According to WC, Ag₃ScF₂Cl₄ (I4/mmm) has a theoretical VBM–CBM gap of 2.67 eV.